Simulation summary

| crystal | space group | case | theory | remark | calculated energy gap [eV] |
|---|---|---|---|---|---|
| Al3Co3NbTa2Li3 | Imm2 | - | revM11 | doubtful: the step to a band edge, which was taken from another method's bands, may not hold here | 5.81 |
| Zn2TlCsSb2(11-20) slab | P-3m1 | 11.3 Å film | vdW-DF3-opt1 | - | 0.52 |
| ordered W0.5Mo0.5S0.5Se1.5 | P21/m | two-dimensional structure, 1 layer | HISS | - | 2.20 |
| Sr2Au2Al | Fdd2 | (100) surface, 8.1 Å film | r²SCAN+D4+SOC | - | 0.00 |
| CoFe2B2(1 0 1) slab | P4/mbm | 7.6 Å film | HSE06 | - | 0.00 |
| CaLaPdAu | F-43m | (110) surface, 10.2 Å film | HSE06 | - | 0.00 |
| ScY4S4 | I4/m | - | HISS | - | 0.00 |
| InAgMgS3 | Cm | - | HSE06 | - | 1.77 |
| CoSeBr | C2/m | sheet, 1 layer | HSE06 | - | 2.29 |
| Ga2BAs2Sb | Imm2 | - | HSE06 | - | 1.28 |
| Hf2C | P-3m1 | - | HSE06 | - | 0.00 |
| Ni5Ge(0 1 0) slab | Cmmm | 5.2 Å film | HISS | - | 0.00 |
| Ga2Au8Sc(0 0 1) slab | C2/m | 6.5 Å film | HSE06 | - | 0.00 |
| InPdGd(10-10) slab | P-62m | 6.6 Å film | r2SCAN | - | 0.00 |
| Mo3W2Nb2(0 0 1) slab | C2/m | 21.1 Å film | HSE06 | - | 0.00 |
| NiSe2 | P-3m1 | sheet, 3 layers | r²SCAN+D3(BJ) | - | 0.00 |